Calculated properties

r²SCAN+U gives CuPd4O5 (space group P4_2/m) a K_0 of 176 GPa. r2SCAN gives Ga5As5H5I2BrCl2 (space group Pmn2_1) a theoretical Kane energy parameter of the lowest vertical band-to-band transition of 0.32 eV. Experiment gives Na3Bi (hexagonal, P63/mmc) a density of 3.7 g/cm³ (calculated density). r²SCAN+rVV10 gives cubic Na3Bi a density of 4.30 g/cm^3, an energy relative to competing phases of 9 meV per atom and a cohesive energy of 1.98 eV per atom. r²SCAN+rVV10 gives LiBi3S5 (space group C2/m) a density of 6.13 g/cm^3, an energy relative to competing phases of -2 meV per atom and a cohesive energy of 3.38 eV per atom. r²SCAN+rVV10 predicts that ScHf3S6 (001) (space group C2/m) has a work function Φ of 2.8 eV. r²SCAN+U gives Cu5Ta3O10 (space group C2/m) a theoretical min. direct gap of 1.87 eV. r2SCAN gives K3CuSn2Si2 (120) (space group Pmmn) (remark: may be polar) a surface formation energy of 0.4 J m⁻². r²SCAN+rVV10 predicts that Re4AsS8Br2 (space group P-1) has a density of 6.20 g/cm^3, an energy relative to competing phases of 21 meV per atom and a cohesive energy of 4.71 eV per atom.